NiSc (space group Pm-3m), +1.5% biaxial strain in the (001) plane by DFT-LDA => avg. Fermi velocity v<sub>F</sub> 6.134 10⁵ m/s, strain energy 3.671 meV atom⁻¹, average in-plane stress (tensile positive) 2.748 GPa
W2CrO9 (space group Cmmm), on the lattice of W2MoO9 by GGA-PBE => mean density of states in a window of roughly ±0.4 eV centred on E<sub>F</sub> 0.278 states/eV per atom, largest local spin magnetic moment μ<sub>spin</sub> 0.056 μ_B
CdSb<sub>2</sub> (space group Pna2<sub>1</sub>) by PBE+D3(BJ) => m<sub>h</sub>* (harmonic average over directions) 0.364 m_e
IrAl<sub>2</sub> (space group P4/mmm) by GGA-PBE => mean density of states in a window of roughly ±0.2 eV centred on E<sub>F</sub> 0.322 states/eV per atom, avg. Fermi velocity v<sub>F</sub> 8.477 10⁵ m/s
PdCo<sub>2</sub> (space group C2/m) by GGA-PBE => V/N 12.6 Å^3/atom
HfMoN2 (space group P-3m1), -4.5% biaxial strain in the (0001) plane by rSCAN => mean density of states in a window of roughly ±0.2 eV centred on E<sub>F</sub> 0.207 states/eV per atom, avg. Fermi velocity v<sub>F</sub> 4.159 10⁵ m/s
LiLaSb<sub>2</sub>O<sub>7</sub> (space group I-4m2), -1.5% (001) biaxial strain by DFT-LDA (remark: doubtful) => m<sub>h</sub>* (harmonic average over directions) 4.630 m_e
SrY (space group Cmmm) by GGA-PBE (remark: doubtful) => mean density of states in a window of roughly ±0.4 eV centred on E<sub>F</sub> 1.653 states/eV per atom